Calculated properties

* LiOsMoO<sub>6</sub> in P321, #150: r2SCAN meta-GGA largest local moment 0.87 Bohr magnetons, saturation magnetization 0.00 T, E(lowest non-FM order) − E(FM) -60 meV per magnetic atom